| compound | symmetry | case | method | remark | result |
|---|---|---|---|---|---|
| hexagonal Fe2Si (diiron silicide) | P-62m | (10-10) surface, slab thickness = 11.1 Å | hybrid DFT (HSE06) | - | computed Eg 0.00 eV |
| hexagonal Mg2PtSn | P63/mmc | (11-20) surface, slab thickness = 11.5 Å | DFT (PBEsol) | doubtful | DOS near EF (about ±0.2 eV) 0.259 states/eV per atom |
| triclinic KMnCl3 (potassium manganese chloride) | P-1 | neutral chlorine vacancy (VCl) (site 3 of 3), calculated in a cell of 30 atoms | DFT (LDA) | doubtful: the moment doesn't fit the electron count, so bands are partly filled on this k-mesh | total spin magnetic moment of the cell 0.694 μ_B; highest spin magnetic moment among all atomic sites 4.471 μ_B |
| La2CrO6 | C2/c | - | BEEF-vdW | doubtful: it includes the strain energy of another functional's geometry | formation energy -2.90 eV per atom |
| Hg2ZnSTe2 | Cm | - | r2SCAN+D4 | - | formation energy -0.32 eV per atom |
| orthorhombic Mg3CdZn2O6 | Pmm2 | copper incorporated on the zinc sublattice (CuZn) (site 1 of 2), site fraction 1/8 | DFT (r2SCAN) | - | a 3.306 Å; lattice parameter b 3.306 Å; lattice parameter c 13.69 Å; ⟨d⟩ from the doped site to its 4 NNs 1.969 Å; atomic volume change ΔΩ/Ω0 -0.115 % |
| tetragonal Au8Ag | I4/mmm | - | PET-OMat-S (machine-learned potential) | - | lowest optical-branch frequency at the BZ center (negative for an imaginary mode) 58.42 cm^-1 |
| hexagonal TaRuGe | P-6m2 | (11-20) surface, slab thickness = 6.4 Å | r2SCAN+rVV10 | doubtful: it includes the strain energy of another functional's geometry | surface energy γ 2.60 J/m^2 |
| hexagonal PdNiGe | P-62m | (10-10) surface, slab thickness = 5.4 Å | HSE12s | - | work function φ 4.56 eV |
| Rh3In | Pmmn | - | DFT (PBEsol) | - | DOS near EF (about ±0.2 eV) 1.076 states/eV per atom |
| orthorhombic Y5PtSe4 | Fmmm | phosphorus incorporated on the selenium sublattice (PSe) (site 1 of 2), site fraction 1/12 | BEEF-vdW | - | DOS near EF (about ±0.4 eV) 0.566 states/eV per atom |
| hexagonal BaGa3 | P63/mmc | (10-11) surface, slab thickness = 14.5 Å | HISS+SOC | - | computed Eg 0.00 eV |